First-principles data

polar orthorhombic (Pca21) HfO2 with Al on 6.25% of the cation sites, Ce on 3.12% of the cation sites and compensating vacancies on 1.56% of the O sites, stress-free, one quasi-random Hf29Al2CeO63 cell by HSE → mean static permittivity (at fixed strain) 22.4, static permittivity along the long axis a (at fixed strain) 19.0, static permittivity along b (at fixed strain) 24.0, static permittivity along the polar axis c (at fixed strain) 24.3
interstitial oxygen in the asymmetric (5̄ 3̄ 4)/(3̄ 2 1) boundary with 31° misorientation in θ-phase CuAl₂, position 2 in the MLIP stability order of 88 sites (most stable = 1), coverage of 0.91 solute atoms per nm² by LAK + Landauer transport (remark: the same calculation in r2SCAN missed its lab check on pure metals' clean boundaries) → specific resistance added to the clean boundary's 0.061 fΩ m², specific resistance 1.10 fΩ m², mean electron reflection probability (incident from the (-5 -3 4) grain) 51.2 %, mean electron reflection probability (incident from the (-3 2 1) grain) 49.7 %, Landauer conductance per area 0.4604 ×10¹⁵ S/m²
polar o-phase (Pca21) HfO₂ (111) film with 5 layers of metal ions and vacuum on both sides, polar axis c, with 1 × (O²⁻ added on the positive face and O²⁻ taken off on the negative face) per 45 Å² cell by one-shot HSE06 on r2SCAN+rVV10 orbitals and geometries (remark: not checked against measurements; includes the effect of the field from its faces' net charge) → excess energy per surface area (mean of both faces, relative to the crystal) 1.523 J/m², energy relative to the bulk monoclinic (P21/c) phase 498.7 meV per cation, energy change from the bare film (per pair of charges put on the faces, negative if favorable) 0.930 eV
Br substituting for one Rh atom at a depth of 1.8 Å in Rh(100), off-site relaxation of Br by BEEF-vdW on rescaled rev-vdW-DF2 geometries (remark: the same calculation in rev-vdW-DF2 missed its lab check on pure metals; metastable, as the impurity lies over 1 eV lower away from the site) → substitution energy (Br taken from gaseous HBr minus ½ H2, Rh returned to solid Rh) 2.55 eV, segregation energy (from the like site 3.7 Å deep, negative if this site is favored) -0.57 eV
V_O defect in amorphous In-Ga-Zn oxide, In/Ga/Zn = 1/3/2, 168-atom supercell, sample 3 by r²SCAN (remark: a learned potential made the glass; not checked against measurements) → mean energy over all O sites, relative to the most stable form found (charge +2, each only locally relaxed) 1.50 eV, standard deviation of the energy over all O sites (charge +2, each only locally relaxed) 0.65 eV
gas-phase dissociative electron attachment e⁻ + Si(CH2SiMe3)F3 → Si(CH2SiMe3)F2⁻ + F by B2GP-PLYP-D3(BJ)//ωB97X-D3(BJ) (remark: not checked against measurements) → thermochemical threshold energy at 0 K 5.35 eV
C₂H₆ adsorbed on Ru(0001)-(2×2)-O with 0.25 ML O in hcp hollows, associative (non-dissociative) adsorption at 0.99 nm⁻² by rev-vdW-DF2 → shortest bond from adsorbate H to surface Ru 2.04 Å
Si, sulfur–vacancy pair (S_Si–V_Si), M_tot = 1 μ_B at q = +1, M_tot = 0 μ_B at q = 0 by r2SCAN + one-dimensional multiphonon theory with HSE06 coupling (remark: the spin is unsure; a lower electronic state was found; the carrier changes its orbital on the way; from an extrapolated curve; such values missed their lab check badly, and real capture can be far faster) → direct multiphonon capture cross-section at 300 K (hole capture at charge 0) 1.2e-15 cm²